GaAlBP3 (P3m1) (+1.5% biaxial strain in the (0001) plane) was studied in MACE-MPA-0 (machine-learned potential), where its E_strained − E_unstrained equals 4.237 meV per atom and its average in-plane normal stress (+ tensile, − compressive) equals 2.502 GPa. RbKCaSnO4 (P2/m) ((001) plane strained biaxially by -1.5%) was studied in r²SCAN+rVV10+SOC, where its E_strained − E_unstrained equals 4.694 meV per atom and its average in-plane normal stress (+ tensile, − compressive) equals -3.397 GPa. Within DFT-LDA, Zn2SeTe (P-4m2) (+1% uniaxial deformation along [001]) is found to have an E_strained − E_unstrained of 0.288 meV per atom and a longitudinal stress in uniaxial tension (+) or compression (−) of 0.502 GPa. Within PET-OMat-S (machine-learned potential), L12 Pt3Ag (Pm-3m) (+2% uniaxial strain along [110], other dimensions held) is found to have an E_strained − E_unstrained of 5.350 meV per atom and a longitudinal stress in uniaxial tension (+) or compression (−) of 5.142 GPa. PdCu4 (I4/m) (+2.25% uniaxial deformation along [001]) was studied in MEAM (force field), where its E_strained − E_unstrained equals 1.473 meV per atom and its longitudinal stress in uniaxial tension (+) or compression (−) equals 1.813 GPa. Ga2S2Se (Cc) (-3% biaxial strain in the (001) plane, other dimensions held) was studied in rSCAN, where its E_strained − E_unstrained equals 12.92 meV per atom and its average in-plane normal stress (+ tensile, − compressive) equals -2.989 GPa. Within PBEsol+D3, GaN (-2.4% uniaxial deformation along [1-100]) is found to have an E_strained − E_unstrained of 5.677 meV per atom and a longitudinal stress in uniaxial tension (+) or compression (−) of -6.779 GPa. Te2Se (R3m) (+2.4% biaxial strain in the (0001) plane, other dimensions held) was studied in r²SCAN+rVV10, where its E_strained − E_unstrained equals 9.245 meV per atom and its average in-plane normal stress (+ tensile, − compressive) equals 1.954 GPa.